Calculated properties

## corundum (Al₂O₃), W replacing Al, total spin moment of 1 μB in the -2 charge state and 0 μB in the -3 charge state
DD-r2SCAN results
remark: one charge is never the lowest (negative U); a lower state was found
transition level above valence band (-2/-3): 8.76 eV
transition level below conduction band (-2/-3): 1.39 eV

## ZrHfO₄ (Pc, no. 7), S replacing O, at an O site coordinated by 2 Hf and 2 Zr (mean distance 2.19 Å), magnetic moment 0 μB in charge state +4 and 1 μB in charge state +3, metastable configuration in charge state +3
r²SCAN results
remark: it has rearranged away from the named sites; one charge is never the lowest (negative U); this method missed its lab check
transition level above valence band (+4/+3): 1.94 eV
transition level below conduction band (+4/+3): 2.53 eV

## baddeleyite-type HfO₂, H-Ca pair (Hᵢ–Ca_Hf), total spin moment of 1 μB in the 0 charge state and 0 μB in the -1 charge state
HSE results
remark: one charge is never the lowest (negative U)
transition level above valence band (0/-1): 0.69 eV
transition level below conduction band (0/-1): 5.03 eV

## 2H-AlN, vanadium replacing Al, total spin moment of 2 μB in the 0 charge state and 3 μB in the -1 charge state
r²SCAN results
remark: this method missed its lab check
transition level above valence band (0/-1): 4.19 eV
transition level below conduction band (0/-1): 0.72 eV

## 4H-SiC, S-As pair (S_C–As_Si), global-minimum configuration found for each charge state
r²SCAN results
remark: the pair may not be bound; not checked against measurements
transition level above valence band (+2/+1): 1.04 eV
pressure coefficient of the transition level's height above the valence band (+2/+1): 7 meV/GPa
pressure coefficient of the transition level's depth below the conduction band (+2/+1): -5 meV/GPa

## zircon-type ZrSiO₄, O vacancy, total spin moment of 0 μB in the +2 charge state and 1 μB in the +1 charge state
HISS results
remark: one charge is never the lowest (negative U); this method missed its lab check
transition level above valence band (+2/+1): 4.41 eV
transition level below conduction band (+2/+1): 3.01 eV

## α-Si3N4 (P31c), Er on Si's site, on the 6c site with 4 N neighbours at a mean 1.74 Å
G0W0@r2SCAN + r2SCAN relaxation energies results
remark: a charge may not be stable; the host's gap may be too narrow; the carriers may be the host's own; not converged with the cell's size; not checked against measurements; 4f levels left out
transition level above valence band (0/-1): 1.29 eV